Computed values

compound & space group & case & functional & remark & result & expt. \\
\hline
tetragonal protactinium nickel indium telluride Pa2NiIn4Te2 & I4/mmm & - & DFT-r2SCAN & - & atomic volume 25.4 Å³/atom & - \\
hexagonal magnesium sulfide MgS & P6_3/mmc & - & DFT-r2SCAN & - & formation energy per atom -1.63 eV atom⁻¹ & MgS (niningerite, Fm-3m): formation enthalpy -348 kJ/mol (298.15 K) \\
D019 Ir3Mo & - & - & DFT-r2SCAN & - & formation energy per atom -0.36 eV atom⁻¹ & - \\
monoclinic cesium potassium selenide CsK3Se4 & C2 & - & DFT-HSE06 & - & theoretical smallest direct band-gap energy Eg,dir 2.65 eV & - \\
hexagonal hafnium zirconium boride Hf2ZrB6 & P6/mmm & - & DFT-r2SCAN & - & formation energy per atom -1.07 eV atom⁻¹ & - \\
NaYO2 & R-3m & - & DD-RSH-CAM with spin-orbit coupling & - & theoretical energy gap 7.70 eV & - \\
425 °C-grown Si_(1−x)Ge_x:In (x = 10%, In concentration 10^19.45 cm⁻³) & - & - & our DFT code (r2SCAN) & an upper limit & log10 of the compensating charge concentration in cm⁻³ 12 & - \\
monoclinic Rb3MoO5H & C2 & - & DFT-HSE06 & - & theoretical energy gap 4.66 eV & - \\
PtIrCl7F & C2 & - & r2SCAN+rVV10 & - & ρ 4.68 g cm⁻³; E_compound − E_competing phases 34 meV/atom; cohesive energy 3.13 eV atom⁻¹ & - \\
monoclinic intermetallic BaPr3Ni4 & P2/c & spin-restricted & DFT-r2SCAN & - & atomic volume 24.2 Å³/atom & - \\
orthorhombic Li2Si2O5 & Pbcn & - & DFT-r2SCAN & - & E_compound − E_competing phases 2 meV/atom & - \\
ilmenite-type NaNbO3 & R-3 & - & DFT-r2SCAN & - & self-trapping energy for holes 0.89 eV; hole polaron level above the VBM 2.55 eV & - \\
ZnSe–ZnS alloy (38% ZnS) doped with N to 10^15.6 cm⁻³, grown at 600 °C, anion share 0.31 and a hydrogen partial pressure of 10^0 bar, with a post-growth anneal at 600 °C & - & - & VASP (PBEsol with hybrid band edges) & hydrogen from H2 or its compound with the anion, whichever gives it the lower chemical potential & log10 of the free hole concentration p in cm⁻³ 15.55; log10 of the compensating charge concentration in cm⁻³ 13.11; dopant supersaturation -0.316 eV & - \\
Y2H3S & P4/nmm & - & r2SCAN+rVV10 & - & magnetic moment per atom 0.04 μ_B/atom & - \\
Zr2HgPbN & P-3m1 & (0001) surface & DFT-r2SCAN & - & work function 4.65 eV & - \\
CrB-type SrGe & - & - & DFT-PBE & - & ρ 4.54 g cm⁻³; E_compound − E_competing phases -44 meV/atom; cohesive energy 3.30 eV atom⁻¹; D(EF) 0.34 per eV per atom & - \\
GaSb grown in a hydrogen ambient (10^−1 bar, 700 °C, anion share 0) with Sn at a doping level of 10^19.45 cm⁻³ and given a post-growth anneal at 450 °C & - & - & VASP (PBEsol) & - & log10 of the free hole concentration p in cm⁻³ 19.95; log10 of the compensating charge concentration in cm⁻³ 16.55; log10 of the solubility limit in cm⁻³ 20.72; dopant supersaturation -0.459 eV & - \\
tetragonal barium silicide Ba5Si3 & I4/mcm & - & r2SCAN+rVV10 & - & ρ 4.35 g cm⁻³; E_compound − E_competing phases 28 meV/atom; cohesive energy 3.67 eV atom⁻¹; D(EF) 0.40 per eV per atom & - \\
tetragonal intermetallic Lu3Zr & I4/mmm & - & DFT-PBE & - & theoretical energy gap 0.00 eV & - \\
SiC: 4H-SiC with 2 O and 1 H added, structure 88e129 & - & - & our DFT code (PBEsol) & - & energy change from the start -0.42 eV & - \\
Ni2In2Ga & P-3m1 & (11-20) surface, no spin & DFT-r2SCAN & - & work function 4.51 eV & - \\
PbZrSi2O8 & C2/m & - & r2SCAN+rVV10 & - & atomic volume 11.2 Å³/atom & - \\
monoclinic HgPb2O2I2 & C2/m & - & r2SCAN+rVV10 & - & ρ 8.34 g cm⁻³; E_compound − E_competing phases -36 meV/atom; cohesive energy 3.13 eV atom⁻¹ & - \\
threefold vacancy beside Sn and Sc in polar HfO2 at Δμ(O) = −2 eV & - & - & VASP (PBEsol, Makov-Payne) & - & thermal trap depth (1st electron) 2.50 eV; E_rel (first electron) 1.19 eV; effective Hubbard U of the defect -0.285 eV; E_bind 0.829 eV & - \\